DFT results

When Ga4Te2SeS (P3m1) is calculated with LDA, the C33 is 31.65 GPa, the C44 is 8.95 GPa and the ν_VRH is 0.273. When orthorhombic C₃Ta₂V (Immm, no. 71) ((001) plane strained biaxially by +2.4%) is calculated with PBE, the volume per atom is 11.0 A^3/atom. When trigonal HgSSeTe₂Zn₃ (P3m1, no. 156) is calculated with PBEsol, the volumetric mass density is 6.130 g/cm³, the average nearest-neighbor distance is 2.494 Å, the cell length a is 4.151 Å, the c is 13.85 Å and the mean bond length between the Zn site and its 4 nearest neighbours is 2.524 Å. In experiments on unstrained ClNa (ClNa structure, Fm-3m), the band gap is 8.5 eV (approximate value). We ran GW (G0W0@PBE) on rock-salt ClNa (Fm3̄m, no. 225) (uniaxial ε_[111] = +3%, ε⊥ = 0) and found that its calculated minimum vertical band gap is 7.953 eV. We ran PBEsol on monoclinic As₂BaIn₂Sr (Pm, no. 6) and found that its calculated VBM–CBM gap is 0.30 eV. We ran r²SCAN on monoclinic Al₃As₂P (Cm, no. 8) (remark: doubtful) and found that its electron band mass is 0.32 m_e. We ran PET-OMat-S (machine-learned potential) on trigonal Br₂ClCuLi₂ (P3m1, no. 156) and found that its ΔEf is -1.23 eV atom⁻¹. When Tl3GeF7 (P4/mbm) (-0.8% biaxial strain in the (001) plane) is calculated with r²SCAN, the electron band mass is 0.51 m_e.